Simulation summary

formula; case; theory; remark; tantalum segregation energy relative to the mid-slab position, negative values favorable [eV per Ta]
Pca2_1 ZrO2 (100) slab in vacuum (6 cation layers); polar axis c, bare 1×2 supercell (51 Å²), 1 Ta_Zr and 1 N_O in the second cation layer; PBEsol on r2SCAN+rVV10 geometries; "the same calculation in r2SCAN+rVV10 missed its lab check; the doped film is only metastable; the doped film is only metastable with the dopants in the middle"; -0.148